{"formula": "amorphous Ge20Te45S35", "xc": "r²SCAN+rVV10", "remark": "a learned potential made the glass", "density ρ [g/cm3]": 4.355, "Young's modulus of elasticity [GPa]": 19.3, "mean coordination number (MCN)": 2.45, "bond length (mean) [angstrom]": 2.465, "formation energy [eV/atom]": -0.0996}
{"formula": "a-BiTiNbOx (Bi:Ti:Nb = 68:25:7)", "xc": "r²SCAN+rVV10", "remark": "a learned potential made the glass", "density ρ [g/cm3]": 7.381, "Young's modulus of elasticity [GPa]": 56.8, "avg. CN of cations": 5.48, "bond length (mean) [angstrom]": 2.191, "formation energy [eV/atom]": -2.02}
{"formula": "a-Si-O-N (N/(N+O) = 0.35)", "xc": "r²SCAN+rVV10", "remark": "a learned potential made the glass", "density ρ [g/cm3]": 2.569, "Young's modulus of elasticity [GPa]": 127, "avg. CN of cations": 3.99, "bond length (mean) [angstrom]": 1.674, "formation energy [eV/atom]": -2.18}
{"formula": "a-Al-Si-Y-O-N (cation ratio Al:Si:Y = 40:30:30, N/(N+O) = 0.45)", "xc": "r²SCAN+rVV10", "remark": "a learned potential made the glass", "density ρ [g/cm3]": 3.822, "Young's modulus of elasticity [GPa]": 149, "avg. CN of cations": 4.75, "bond length (mean) [angstrom]": 2.011, "formation energy [eV/atom]": -2.46}
{"formula": "a-MgAlTiOx (Mg:Al:Ti = 59:35:6)", "xc": "a learned potential", "density ρ [g/cm3]": 3.021, "number of atoms per unit volume [atoms/nm³]": 87.60, "cation coordination number (average)": 4.724}
{"formula": "a-Sb–Te (51 at.% Sb and 49 at.% Te)", "xc": "r²SCAN+rVV10", "remark": "a learned potential made the glass", "density ρ [g/cm3]": 5.916, "Young's modulus of elasticity [GPa]": 24.2, "mean coordination number (MCN)": 2.75, "bond length (mean) [angstrom]": 2.905, "formation energy [eV/atom]": 0.0262}
{"formula": "a-Si-Al-O-N (cation ratio Si:Al = 54:46, N/(N+O) = 0.17)", "xc": "r²SCAN+rVV10", "remark": "a learned potential made the glass", "density ρ [g/cm3]": 2.776, "Young's modulus of elasticity [GPa]": 124, "avg. CN of cations": 4.18, "bond length (mean) [angstrom]": 1.734, "formation energy [eV/atom]": -2.68}
{"formula": "Co–Ta amorphous alloy (84 at.% Co and 16 at.% Ta)", "xc": "r2SCAN", "remark": "a learned potential made the glass", "density ρ [g/cm3]": 10.89, "mean coordination number (MCN)": 12.5, "bond length (mean) [angstrom]": 2.575, "formation energy [eV/atom]": 0.0650}
{"formula": "a-SiTe (atomic ratio Si:Te = 20:80)", "xc": "r²SCAN+rVV10", "remark": "a learned potential made the glass", "density ρ [g/cm3]": 4.913, "Young's modulus of elasticity [GPa]": 17.7, "mean coordination number (MCN)": 2.50, "bond length (mean) [angstrom]": 2.640, "formation energy [eV/atom]": 0.0547}
{"formula": "a-Si-La-O-N (cation ratio Si:La = 73:27, N/(N+O) = 0.71)", "xc": "r²SCAN+rVV10", "remark": "a learned potential made the glass", "density ρ [g/cm3]": 4.159, "Young's modulus of elasticity [GPa]": 137, "avg. CN of cations": 4.73, "bond length (mean) [angstrom]": 2.056, "formation energy [eV/atom]": -1.84}
{"formula": "a-Si–Sb–Te (7 at.% Si, 32 at.% Sb and 61 at.% Te)", "xc": "r²SCAN+rVV10", "remark": "a learned potential made the glass", "density ρ [g/cm3]": 5.579, "Young's modulus of elasticity [GPa]": 21.4, "mean coordination number (MCN)": 2.65, "bond length (mean) [angstrom]": 2.823, "formation energy [eV/atom]": -0.00201}
{"formula": "a-GeSe (atomic ratio Ge:Se = 10:90)", "xc": "r²SCAN+rVV10", "remark": "a learned potential made the glass", "density ρ [g/cm3]": 4.217, "Young's modulus of elasticity [GPa]": 12.2, "mean coordination number (MCN)": 2.20, "bond length (mean) [angstrom]": 2.368, "formation energy [eV/atom]": 9.53e-05}